Computed values

Within optB88-vdW//rev-vdW-DF2, the CHCHCCH* + O* → CHCCHC* + OH* step on the (10-15) surface of Ru (remark: the same calculation in rev-vdW-DF2 missed its lab check) is found to have an activation energy relative to the separately adsorbed reactants of 1.35 eV. Within RPBE//rev-vdW-DF2, the CH3C(CH)(CH3)NH2* + O* → CH3C(C)(CH3)NH2* + OH* step on the (110) surface of Mo is found to have an activation energy relative to the separately adsorbed reactants of 1.31 eV.